DFT results

[PBEsol] elemental lithium (Fm3̄m, no. 225): incompressibility = 14 GPa; vs observed: Li (bcc, Im-3m): bulk modulus 11.6 GPa (298 K)
[r²SCAN] HfNbCN (P3m1): V/N = 11 A^3/atom